* guanajuatite (bismuth selenide), uniaxial strain ∥ [010]: -1.5%: DFT-PBEsol me* 0.34 m_0 [expt.: unstrained Bi2Se3 (R-3m): electron mass = 0.155 m_e]
* Zn4HgSeTe4 [P1], +2.4% biaxial strain in the (001) plane, other dimensions held: DFT-PBEsol me* 0.05 m_0
* Sr2NiAg [P63/mmc]: DFT-r2SCAN (remark: doubtful: two programs disagree under PBEsol) unit-cell parameter c 15.66 Å
* TbNaTe2 [R-3m, No. 166]: DFT-r2SCAN (remark: doubtful: the cells may be in different spin or electronic states, so their differences needn't come from the stated change) formation energy from the elements -1.53 eV per atom
* Ru4TiGe3 [I4/mmm, No. 139]: DFT-HSE06 computed energy gap 0.00 eV
* PdRuHf2P2 [P-4m2, No. 115]: DFT (LDA) computed lowest direct bandgap 0.913 eV
* NiRu4 [I4/mmm]: PET-OMat-S (machine-learned potential) (remark: without LO-TO splitting) top zone-centre optical mode 235 1/cm
* Cd3PdGa3Sn2 [P-62m]: PET-MAD-S 1.6 (machine-learned potential) (remark: without LO-TO splitting) top zone-centre optical mode 169 1/cm